Computed values

## Pb3Zr2TiO9 (Cm), Pb-site Ag (AgPb) (7-fold site), on 1 of 9 sublattice sites
DFT (r2SCAN) results
substitution energy E_sub: 3.52 eV

## AgSe2NbO7 (Cmcm), Se-site Sb (SbSe), on 1 of 8 sublattice sites
r2SCAN+D3(BJ) results
remark: doubtful
substitution energy E_sub: -0.86 eV

## YSc7N8 (Pmmm), Sc-site Al (AlSc) (site 3 of 4), on 1 of 14 sublattice sites
MACE-MPA-0 (machine-learned potential) results
substitution energy E_sub: 2.47 eV

## Sc2TiO5 (Cmc21), Sc-site Ca (CaSc) (site 1 of 2), on 1 of 12 sublattice sites
hybrid DFT (HSE06) results
remark: doubtful: it includes the strain energy of another functional's geometry
substitution energy E_sub: 4.83 eV